r²SCAN run on Cu (space group Fm-3m, #225), substitutional-interstitial Al-O pair (Al on the Cu site), 108-site supercell, pair separation 3.24 Å, 3 common host neighbors, O coordinated by 6 Cu (remark: not checked against measurements) finished: binding energy of the complex (positive if association is favoured) = -0.067 eV
r²SCAN run on Al (space group Fm-3m, #225), Cu-Ti complex formed by replacing two Al atoms with one Cu and one Ti, 108-site supercell, pair separation 2.91 Å, lattice-site separation 2.82 Å, 4 common host neighbors (remark: this method missed its lab check on indium's pairs in Cu and Ag; may not be converged with the k-mesh) finished: binding energy of the complex (positive if association is favoured) = -0.053 eV